When a Zn atom (neighbours O at 1.91, 1.93, 1.93 and 2.04 Å; nearest metal Zn at 2.90 Å; 3.13 Å from the defect) at interstitial H (charge 0; as H on metal; nearest metals Zn at 1.8 Å, Ga at 1.9 Å, Ga at 2.8 Å, Ga at 2.8 Å and Zn at 3.1 Å) in amorphous phase of In-Ga-Zn-O with 1:3:2 cation stoichiometry is calculated with r2SCAN (remark: a learned potential made the glass; this form is never the stable one in HSE06), the net s spin on the atom (in its PAW sphere) is -0.003 electrons, the net p spin on the atom (in its PAW sphere) is -0.003 electrons and the net d spin on the atom (in its PAW sphere) is 0.018 electrons.
When the screw-oriented perfect dislocation in aluminum arsenide (F-43m) (Burgers vector 1/2⟨110⟩, line along ⟨110⟩, core structure: glide set, reconstructed with a double period, dipole array with cores 20 Å apart) is calculated with HSE06 on r2SCAN geometries (remark: not checked against measurements), the line energy (core and elastic parts) is 0.826 eV/Å.
When a Zn atom (bonded to 3 O and 1 H; to 4 O without the defect; 1.74 Å from the defect) at an O vacancy holding one H (charge -1; as H on metal; the missing O was bonded to 1 In, 1 Ga and 2 Zn; nearest metals Ga at 1.5 Å, In at 1.9 Å, Zn at 2.2 Å, In at 3.0 Å and In at 3.6 Å) in amorphous phase of In-Ga-Zn-O with 2:1:2 cation stoichiometry is calculated with r2SCAN (remark: such values missed their lab check; a learned potential made the glass; metals trap two of the electrons, and in HSE06 such forms are almost never as stable as charge +1), the quadrupole coupling C_Q of ⁶⁷Zn is 34.6 MHz and the field-gradient asymmetry η is 0.12.
We ran ωB97M-V//ωB97X-D3(BJ) on the SnO⁺ + O + 2e⁻ channel in electron ionization of gaseous SnO2 (remark: not checked against measurements; unsure, as CCSD(T) disagrees) and found that its thermochemical threshold energy at 0 K is 11.72 eV.
We ran r2SCAN+rVV10 on the etch step *Nb + *Br → NbBr(g) (the Nb is an adatom, and takes Br from the terrace) on Nb(110) with a terrace Br density of 0.8 per nm² (1.23 nm² supercell) (remark: the saddle may be that of another motion) and found that its zero-point correction to the activation barrier is -0.01 eV.
When the reaction Zr(hfac)4* → Zr(hfac)4(g) at the added Zr atom (originally bonded to 6 F) on β-ZrF4(100) plus one ZrF4 formula unit (1.54 nm² supercell) is calculated with r2SCAN+rVV10 (remark: not checked against measurements; a state may be metastable; crowded by its periodic images), the desorption energy of the etch product is 2.28 eV.
We ran HSE06 on r2SCAN geometries on the (111) ESF in cadmium telluride (F-43m) (periodic images 49 Å apart) (remark: a shift away from the gap comes only from the repetition) and found that its calculated band gap narrowing is -0.005 eV, its valence band edge relative to the perfect crystal's is 0.002 eV and its conduction band edge relative to the perfect crystal's is 0.007 eV.
When the reaction H(surface) + 1/2 Br2(g) → Br(surface) + 1/2 H2(g) on Si0.5Ge0.5(100)-(2×1), with one H on each dimer atom, after replacing 1.6 H per nm² by Br (1.23 nm² cell) is calculated with HSE06//r2SCAN+rVV10 (remark: r2SCAN+rVV10 missed its lab check on metals; one random arrangement of the alloy), the mean reaction energy (from zero up to this coverage) is -1.27 eV.
We ran B2GP-PLYP-D3(BJ)//ωB97X-D3(BJ) on the gas-phase dissociation Ge2H4 → GeH2 + GeH2 (parent molecule: digermene) (remark: not checked against measurements) and found that its bond dissociation energy at 0 K is 1.93 eV.
When benzotriazole adsorbed on amorphous SiO2 with 4.1 OH per nm² (non-dissociative adsorption, θ = 0.69 nm⁻²) is calculated with r2SCAN+rVV10 (remark: this method missed its lab check; one small patch, and a learned potential made the glass; the surface is metastable, as it has a lower form), the adsorption energy (negative if bound) is -1.44 eV.
We ran ωB97M-V//PBE0-D3(BJ) on the gas-phase reaction TaEtF4 → TaEtF3 + F and found that its bond dissociation enthalpy at 298 K is 587.7 kJ/mol, its Gibbs energy of reaction at 298 K and 1 bar is 543 kJ/mol, its Gibbs energy of reaction at 500 K and 1 bar is 513 kJ/mol and its Gibbs energy of reaction at 700 K and 1 bar is 484 kJ/mol.
We ran ωB97X-D3(BJ) on gaseous WOF4(AsH3) (name: (arsine)tetrafluorooxotungsten) and found that its zero-point energy is 1.026 eV.
When cyclo[CH(SiI3)CHCHCHCH]* → cyclo[CH(SiI2)CHCHCHCH]* + I* on Si-terminated RhSi(011) (MnP type, b < a < c) is calculated with optB88-vdW//rev-vdW-DF2 (remark: the same calculation in rev-vdW-DF2 missed its lab check; the barrier may be too low, as DFT didn't follow the whole path), the activation barrier from the adsorbed reactant is 0.63 eV and the energy of the transition state relative to the gas-phase reactant is -1.33 eV.
When the initial uptake of HfCl4 after the inhibitor (dimethylamino)dimethyl(octyl)silane (100 Pa; a full layer wherever it stays) on clean W(110) vs. a-Si3N4, σ(NH2) = 4.3 nm⁻², σ(NH) = 4.3 nm⁻² (precursor gas at 10 Pa) is calculated with transition-state theory on optB88-vdW//r2SCAN+rVV10 (no better than guessing on published processes) (remark: r2SCAN+rVV10 missed its lab check on sticking probabilities; first steps on ideal surfaces, not a film's selectivity; one patch of a glass that a learned potential made; the limits are for a further step that takes 1 s or no time; the slab has a lower form; this approach missed its lab check on selectivity; uptake on Si3N4 may be too high; uptake on W(110) is rough), the lower limit of log10 of the uptake rate on W(110) over that on Si3N4 (350 °C) is -7.2 and the upper limit of log10 of the uptake rate on W(110) over that on Si3N4 (350 °C) is -4.4.
We ran PBE0-D3(BJ)//ωB97X-D3(BJ) on dissociative electron capture by gaseous GeFBr2 to give GeFBr + Br⁻ (remark: not checked against measurements) and found that its thermochemical threshold energy at 0 K is -1.81 eV.
When an O atom (bonded to 1 In, 2 Ga and 1 Zn; to 1 In and 2 Ga without the defect; 3.69 Å from the defect) at an O vacancy (charge +2; the missing O was bonded to 2 In, 1 Ga and 1 Zn; nearest metals In at 2.0 Å, Zn at 2.2 Å, Ga at 2.3 Å, In at 2.7 Å and Zn at 3.3 Å) in amorphous In-Ga-Zn oxide (In:Ga:Zn = 1:3:6) is calculated with HSE06 on r2SCAN geometries (remark: such values missed their lab check; a learned potential made the glass; includes a lasting rearrangement of the glass), the quadrupole coupling C_Q of ¹⁷O is 3.77 MHz.
When the SiHBr⁺ + F + 2e⁻ channel in electron ionization of gaseous SiHFBr is calculated with B2GP-PLYP-D3(BJ)//ωB97X-D3(BJ) (remark: not checked against measurements), the thermochemical threshold energy at 0 K is 13.99 eV.
When the reaction SiCl2(g) + Cl* → SiCl3* (insertion in a surface bond) at a surface Si atom on Si(001) surface with a 2×1 surface unit cell and Cl termination (2.36 nm² supercell) is calculated with transition-state theory on ωB97M-V//r2SCAN+rVV10 with a CCSD(T) cluster correction (remark: not checked against measurements), the log10 of the rate constant of crossing the barrier in s⁻¹ (from the adsorbed state, 800 °C) is 8.9.
We ran ωB97M-V/SMD//B3LYP-D4 with no outer waters and a literature proton hydration energy on the aqueous deprotonation reaction [Ga(C3H2O4)(H2O)4]⁺ → [Ga(C3H2O4)(OH)(H2O)3] + H⁺ (ligand, in any protonation state: malonate) (remark: this method missed its lab check; the method's mean absolute error on like measurements is 4.1 log units) and found that its pKa at 25 °C is -0.8 and its standard Gibbs energy of reaction at 25 °C is -4.7 kJ/mol.
We ran HSE06 on Nb on Si's site in beta-Si3N4 (P63/m) (net spin 0 μB at charge -3 and 1 μB at charge -4, in a metastable form at charge -3) (remark: one charge is never the lowest (negative U); an unsure charge correction) and found that its transition level above valence band (-3/-4) is 4.98 eV and its transition level below conduction band (-3/-4) is 0.79 eV.
We ran RPBE ΔSCF on r2SCAN+rVV10 geometries on an N atom (bonded to 2 C, and to Mo of the surface) of intact adsorbed 1,2,4-triazole on pristine molybdenum (110) substrate (surface coverage 0.89 nm⁻²) (remark: its lab check passed, but had no case like this) and found that its core-level N 1s binding energy (from the Fermi level, calibrated to one measured line) is 398.20 eV.
We ran r2SCAN+rVV10 on rev-vdW-DF2 geometries on an ordered monolayer of the phosphonic acid C6H7O3P (R-PO(OH)2 → RPO3H* + H*, R = phenyl, H* on a surface anion) on (001) face of bare monoclinic WO3 (remark: not checked against measurements; a small difference, which magnifies errors; at one density or more, protons moved, so the layer isn't quite the equation's product) and found that its reaction energy per added molecule (on going from 1.84 to 3.69 per nm², negative if favourable) is -2.4 eV.
We ran HSE06 on r2SCAN geometries on an O atom (neighbours Ga at 1.84 Å (which has 4 O), Zn at 1.91 Å (4 O), Zn at 1.91 Å (4 O); 3.47 Å from the defect) at an O vacancy holding one H (charge -1; as H on metal; the missing O was bonded to 2 Ga and 1 Zn; nearest metals In at 2.0 Å, In at 2.1 Å, In at 2.4 Å, Ga at 2.8 Å and Ga at 3.5 Å) in am-InGaZnO4 (remark: such values missed their lab check; a learned potential made the glass; it may ionize in a larger cell; metals trap two of the electrons, and in HSE06 such forms are almost never as stable as charge +1) and found that its quadrupole coupling C_Q of ¹⁷O is 4.71 MHz and its field-gradient asymmetry η is 0.66.
We ran scalar-relativistic CCSD(T) on an isolated pair of neutral Ti atoms (lowest electronic state found, classical scattering by the repulsive part of the potential, by centre-of-mass energy) (remark: not checked against measurements; less sure, as one determinant describes the pair poorly) and found that its momentum-transfer cross section (at 100 eV) is 3.09 Å², its momentum-transfer cross section (at 300 eV) is 1.84 Å², its momentum-transfer cross section (at 1000 eV) is 0.973 Å² and its momentum-transfer cross section (at 3000 eV) is 0.460 Å².
We ran HISS on substitutional F on the O site in amorphous In-Ga-O (In:Ga = 1:5) (mean across sites, EF at CBM, reservoirs ½F2 and ½O2) (remark: a learned potential made the glass; not checked against measurements) and found that its formation energy (charge +1) is 0.27 eV.
When an isolated Ag adatom on Pd(111) is calculated with RPBE (remark: the same calculation in r2SCAN+rVV10 missed its lab check on metal adatoms; the slab's magnetism may be an artefact), the adsorption energy from the free atom (negative if bound) is -1.909 eV.
We ran r2SCAN on aluminum (Fm-3m) (pulled along [100] under a steady isostatic pressure of 4 GPa, otherwise free to deform, stress and strain zeroed after pressurization) (remark: past the first instability in r2SCAN) and found that its stiffness of the softest long-wavelength acoustic wave (at 20% tensile strain) is 5.7 GPa, its stiffness of the softest long-wavelength acoustic wave (at 22.5% tensile strain) is 1.6 GPa, its stiffness of the softest long-wavelength acoustic wave (at 25% tensile strain) is -1.4 GPa and its stiffness of the softest long-wavelength acoustic wave (at 27.5% tensile strain) is -4.4 GPa.
We ran r2SCAN+rVV10 on the 180° wall between polar domains on the (21-30) plane of wurtzite Ga0.750Sc0.250N (kinked IDB*, kink spacing 2½ cells, migrating by kink motion, single random configuration of 216 sites) and found that its mean bond length of Ga (inside a domain) is 1.958 Å, its mean bond length of Sc (inside a domain) is 2.069 Å, its mean bond length of Ga (at the wall) is 1.955 Å and its mean bond length of Sc (at the wall) is 2.063 Å.
When a substitutional platinum impurity at the tin site in cassiterite (stannic oxide) (charge 0, atom: Sn with 6 O at 2.05 to 2.07 Å, 3.2 Å from the defect) is calculated with HSE06 ΔSCF on r2SCAN geometries (remark: such values missed their lab check, which had only other elements), the core-level Sn 3d binding-energy shift (relative to the perfect crystal) is -0.08 eV.
When a Zn atom (bonded to 4 O at 1.91 to 1.99 Å) in amorphous In-Ga-Zn oxide (In:Ga:Zn = 1:1:2) (defect-free, quenched sample 1) is calculated with r2SCAN (remark: such values missed their lab check; a learned potential made the glass), the quadrupole coupling C_Q of ⁶⁷Zn is 23.2 MHz and the field-gradient asymmetry η is 0.17.
We ran a mean-field microkinetic model on r2SCAN+rVV10//rev-vdW-DF2 (worse than guessing on published processes) on thermal ALD of CuAl2 on Al-terminated θ-CuAl2(001) from Cu(hfac)2, then Al(CH3)2Cl, then H2 (doses: 10 Pa for 2 s then 100 Pa for 10 s then 100 Pa for 10 s, with 5 s purges, hfac: hexafluoroacetylacetonate) (remark: this model missed its lab check; the precursor already loosens a ligand as it lands; the model has no sink for the precursor's carbon, so any that stays limits growth; saturation is unsure, as dense layers rebuild the surface; no growth of CuAl2, with solid C favoured; that may be false, as this functional puts deposition too far uphill; not yet steady) and found that its net Al growth per cycle (200 °C) is -0.012 atoms/nm² and its net Cu growth per cycle (200 °C) is 0.058 atoms/nm².
We ran PBEsol on arsenic diffusing interstitially in bromellite (beryllia) (path: the lowest for long-range travel, charge -1) (remark: a rival form or path lies close; not checked against measurements) and found that its lowest principal value of the saddle's elastic dipole less the ground state's orientation average (positive if it expands the crystal) is -11.7 eV, its middle principal value of the saddle's elastic dipole less the ground state's orientation average (positive if it expands the crystal) is 0.7 eV and its highest principal value of the saddle's elastic dipole less the ground state's orientation average (positive if it expands the crystal) is 14.6 eV.